DFT results

We ran PBEsol on HSE06 geometries on a pair made of a C-on-Si antisite and a native C interstitial (C_Si–Cᵢ) in 4H-SiC (4H polytype, charge +1, spin 1/2, on the quasi-cubic site of Si, about Cs symmetry, nucleus: C with 1 C at 1.47 Å and 3 Si at 1.92 to 2.04 Å, 2.41 Å from the atom with the most spin) and found that its ¹³C isotropic hyperfine parameter a_iso is 30.9 MHz, its ¹³C anisotropic hyperfine parameter b (A∥ = a + 2b) is 2.20 MHz and its net unpaired spin inside the atomic Voronoi polyhedron is 0.020 electrons.